First-principles data

α-cristobalite SiO2(101) with 4.9 single silanols per nm², C atom (in C7H19HfN2O; bonded to 3 H and C; one of 2 alike) of the adsorbed product of the step O-Hf(NEtMe)3* + MeOH → O-Hf(NEtMe)2(OMe)* + HNEtMe (earlier: Hf(NEtMe)4 binds at O-H and loses NEtMe as HNEtMe), coverage 0.61 per nm² | r2SCAN on r2SCAN+rVV10 geometries (remark: the product may have lower forms) | Bader atomic charge q(C) in the electronic ground state 0.12 e | Bader charge of C with the core hole (hole charge included) -1.07 e | extra electrons in the adsorbate's Bader volumes with the core hole relative to the ground state (overestimate of charge transfer) 0.05 | initial-state C 1s CLS range over like atoms (max − min) 0.25 eV